{"compound": "interstitial H at the coincidence interface of Al3Sc(111) with O-terminated α-quartz SiO2(0001)", "system": "one solute atom per 0.87 nm², matched at 3:4 surface cells, rotated by 30°, SiO2 strained by 1.7% and 1.7%", "method": "r2SCAN", "remark": "not checked against measurements; an idealized interface, with no sites tried inside the SiO2; the partner has distorted; a lower structure may exist; on the faces it's nearly two separate defects; the conductor would break within itself first; the fracture surfaces are metastable; the bare oxygen-rich face may have a lower form", "free-surface segregation energy from an interstitial site in bulk Al3Sc (negative if bound) (solute on the Al3Sc fracture surface) [eV]": -1.52}